Calculations on monoclinic AgAu3Ga (space group P21/m, #11) with r²SCAN yield an Ag 4d PDOS per atom integrated over occupied states of 9.8, a silver 4d band centre (filled states only, Fermi level at zero) of -4.81 eV, an Au 5d PDOS per atom integrated over occupied states of 9.7, a gold 5d band centre (filled states only, Fermi level at zero) of -4.60 eV, a Ga 4s PDOS per atom integrated over occupied states of 1.3 and a gallium 4s band centre (filled states only, Fermi level at zero) of -6.69 eV.

Calculations on HfTiMnIn (space group P4mm) with r²SCAN yield an In 5s PDOS per atom integrated over occupied states of 1.1, an indium 5s band centre (filled states only, Fermi level at zero) of -6.29 eV, an In 5p PDOS per atom integrated over occupied states of 2.5 and an indium 5p band centre (filled states only, Fermi level at zero) of -2.97 eV.

Calculations on hexagonal Tl3OsF8 (space group P63mc, #186) with r²SCAN yield a F 2p PDOS per atom integrated over occupied states of 5.5 and a F 2p-band center vs. VBM (occupied states) of -4.43 eV.

With r2SCAN+rVV10, we obtain for zinc-blende HgSe (space group F-43m) a Hg 5d PDOS per atom integrated over occupied states of 10, a mercury 5d band centre (filled states only, Fermi level at zero) of -6.68 eV, a Se 4p PDOS per atom integrated over occupied states of 4.9 and a selenium 4p band centre (filled states only, Fermi level at zero) of -2.62 eV.

With r²SCAN, we obtain for trigonal Zr2Ni4ZnAl (space group P-3m1, #164) an Al 3p PDOS per atom integrated over occupied states of 2.5 and an aluminum 3p band centre (filled states only, Fermi level at zero) of -3.09 eV.

With r²SCAN, we obtain for tetragonal Sc2PdPt9 (space group P4/mmm, #123) a Sc 3d PDOS per atom integrated over occupied states of 1.8, a scandium 3d band centre (filled states only, Fermi level at zero) of -3.25 eV, a Pd 4d PDOS per atom integrated over occupied states of 9.3, a palladium 4d band centre (filled states only, Fermi level at zero) of -2.62 eV, a Pt 5d PDOS per atom integrated over occupied states of 9.0 and a platinum 5d band centre (filled states only, Fermi level at zero) of -3.40 eV.

With r²SCAN, we obtain for hexagonal GeNbS2 (space group P63/mmc, #194) a Ge 4s PDOS per atom integrated over occupied states of 1.8, a germanium 4s band centre (filled states only, Fermi level at zero) of -7.41 eV, a Ge 4p PDOS per atom integrated over occupied states of 2.1, a Nb 4d PDOS per atom integrated over occupied states of 4.2, a S 3p PDOS per atom integrated over occupied states of 4.4 and a sulfur 3p band centre (filled states only, Fermi level at zero) of -3.82 eV.

With r²SCAN, we obtain for orthorhombic Y3Ag4Ge4 (space group Immm, #71) an Y 4d PDOS per atom integrated over occupied states of 2.1, an yttrium 4d band centre (filled states only, Fermi level at zero) of -2.53 eV, an Ag 4d PDOS per atom integrated over occupied states of 9.7, a silver 4d band centre (filled states only, Fermi level at zero) of -5.46 eV, a Ge 4s PDOS per atom integrated over occupied states of 1.4 and a germanium 4s band centre (filled states only, Fermi level at zero) of -8.95 eV.

With r²SCAN, we obtain for orthorhombic NiCuGa2 (space group Pnma, #62) a Ga 4p PDOS per atom integrated over occupied states of 2.3 and a gallium 4p band centre (filled states only, Fermi level at zero) of -4.30 eV.

Calculations on HgGa2Br6 (space group C2/c) with r2SCAN+rVV10 yield a Hg 5d PDOS per atom integrated over occupied states of 10, a Hg 5d-band center vs. VBM (occupied states) of -5.58 eV, a Ga 4s PDOS per atom integrated over occupied states of 0.9, a Ga 4s-band center vs. VBM (occupied states) of -8.30 eV, a Ga 4p PDOS per atom integrated over occupied states of 1.4 and a Br 4p PDOS per atom integrated over occupied states of 5.3.

Calculations on monoclinic Co3Ti3Te2O16 (space group Cm, #8) with r2SCAN+U yield a Co 3d PDOS per atom integrated over occupied states of 7.1, a Co 3d-band center vs. VBM (occupied states) of -3.28 eV, a Ti 3d PDOS per atom integrated over occupied states of 1.9, a Ti 3d-band center vs. VBM (occupied states) of -3.91 eV, a Te 5s PDOS per atom integrated over occupied states of 0.7 and a Te 5s-band center vs. VBM (occupied states) of -10.33 eV.

Calculations on monoclinic La3Au2Sn4 (space group C2/m, #12) with r²SCAN yield a Sn 5s PDOS per atom integrated over occupied states of 1.4, a tin 5s band centre (filled states only, Fermi level at zero) of -7.64 eV, a Sn 5p PDOS per atom integrated over occupied states of 2.9 and a tin 5p band centre (filled states only, Fermi level at zero) of -2.56 eV.

Calculations on orthorhombic La2RhIrGe4 (space group Amm2, #38) with r²SCAN yield an Ir 5d PDOS per atom integrated over occupied states of 8.0, an iridium 5d band centre (filled states only, Fermi level at zero) of -2.95 eV, a Ge 4s PDOS per atom integrated over occupied states of 1.4, a germanium 4s band centre (filled states only, Fermi level at zero) of -8.90 eV, a Ge 4p PDOS per atom integrated over occupied states of 2.7 and a germanium 4p band centre (filled states only, Fermi level at zero) of -3.14 eV.

Calculations on monoclinic YAg2SbSe4 (space group P2/m, #10) with r²SCAN yield an Ag 4d PDOS per atom integrated over occupied states of 9.9, an Ag 4d-band center vs. VBM (occupied states) of -3.90 eV, an Y 4d PDOS per atom integrated over occupied states of 1.8, a Sb 5s PDOS per atom integrated over occupied states of 1.9, a Sb 5s-band center vs. VBM (occupied states) of -8.85 eV and a Sb 5p PDOS per atom integrated over occupied states of 2.4.

With r²SCAN, we obtain for tetragonal HfZrCo2Ir2Zn2 (space group P-4m2, #115) an Ir 5d PDOS per atom integrated over occupied states of 8.2, an iridium 5d band centre (filled states only, Fermi level at zero) of -2.85 eV, a Zn 3d PDOS per atom integrated over occupied states of 9.9 and a zinc 3d band centre (filled states only, Fermi level at zero) of -6.96 eV.

Calculations on HfPt4Zn2Ga (space group P4/mmm) with r²SCAN yield a Ga 4s PDOS per atom integrated over occupied states of 1.2, a gallium 4s band centre (filled states only, Fermi level at zero) of -7.93 eV, a Ga 4p PDOS per atom integrated over occupied states of 2.6 and a gallium 4p band centre (filled states only, Fermi level at zero) of -4.77 eV.

Calculations on monoclinic C4H5FO2 (space group P21/c, #14) with r2SCAN+rVV10 yield a F 2p PDOS per atom integrated over occupied states of 5.3 and a F 2p-band center vs. VBM (occupied states) of -5.32 eV.

With r²SCAN, we obtain for monoclinic KPt2Pb2 (space group C2/m, #12) a Pb 6p PDOS per atom integrated over occupied states of 2.4 and a lead 6p band centre (filled states only, Fermi level at zero) of -2.87 eV.

With r²SCAN, we obtain for tetragonal Pd5PbSi (space group P4/mmm, #123) a Pd 4d PDOS per atom integrated over occupied states of 9.3, a palladium 4d band centre (filled states only, Fermi level at zero) of -3.10 eV, a Pb 6s PDOS per atom integrated over occupied states of 1.6, a lead 6s band centre (filled states only, Fermi level at zero) of -8.96 eV, a Pb 6p PDOS per atom integrated over occupied states of 2.4 and a lead 6p band centre (filled states only, Fermi level at zero) of -3.97 eV.

Calculations on tetragonal CaRuGe (space group P4/nmm, #129) with r²SCAN yield a Ru 4d PDOS per atom integrated over occupied states of 7.7, a ruthenium 4d band centre (filled states only, Fermi level at zero) of -2.05 eV, a Ge 4s PDOS per atom integrated over occupied states of 1.5, a germanium 4s band centre (filled states only, Fermi level at zero) of -8.91 eV, a Ge 4p PDOS per atom integrated over occupied states of 3.2 and a germanium 4p band centre (filled states only, Fermi level at zero) of -2.98 eV.

Calculations on Sr3PdAu3 (space group C2/m) with r²SCAN yield a Pd 4d PDOS per atom integrated over occupied states of 9.7, a palladium 4d band centre (filled states only, Fermi level at zero) of -2.45 eV, an Au 5d PDOS per atom integrated over occupied states of 9.8 and a gold 5d band centre (filled states only, Fermi level at zero) of -4.62 eV.

With r2SCAN+rVV10, we obtain for triclinic C10H18Cl4CoN2O2 (space group P-1, #2) a N 2p PDOS per atom integrated over occupied states of 3.0, a N 2p-band center vs. VBM (occupied states) of -7.94 eV, a H 1s PDOS per atom integrated over occupied states of 0.6, a H 1s-band center vs. VBM (occupied states) of -6.58 eV, a Co 3d PDOS per atom integrated over occupied states of 7.3 and a Co 3d-band center vs. VBM (occupied states) of -2.09 eV.

Calculations on orthorhombic La12MgGe5 (space group Immm, #71) with r²SCAN yield a La 5d PDOS per atom integrated over occupied states of 2.2, a lanthanum 5d band centre (filled states only, Fermi level at zero) of -1.32 eV, a La 4f PDOS per atom integrated over occupied states of 0.1, a lanthanum 4f band centre (filled states only, Fermi level at zero) of -1.09 eV, a Ge 4s PDOS per atom integrated over occupied states of 1.3 and a germanium 4s band centre (filled states only, Fermi level at zero) of -8.14 eV.

Calculations on tetragonal La2Pt3CuZn4 (space group P-4m2, #115) with r²SCAN yield a Cu 3d PDOS per atom integrated over occupied states of 9.8, a copper 3d band centre (filled states only, Fermi level at zero) of -2.98 eV, a Zn 3d PDOS per atom integrated over occupied states of 10 and a zinc 3d band centre (filled states only, Fermi level at zero) of -7.42 eV.